HSE06 on r2SCAN geometries predicts that an O atom (bonded to 1 In and 2 Ga; 2.75 Å from the defect) at an O vacancy with one H 2.6 Å away (charge -1; as H on metal; the missing O was bonded to 2 In and 1 Ga; the metals nearest to the vacant site are Ga at 1.6 Å, In at 1.9 Å, In at 2.0 Å, Ga at 3.6 Å and In at 3.7 Å) in amorphous In-Ga oxide (In:Ga = 1:1) (remark: such values missed their lab check; a learned potential made the glass; metals trap two of the electrons, and in HSE06 such forms are almost never as stable as charge +1) has a ¹⁷O C_Q of 5.47 MHz.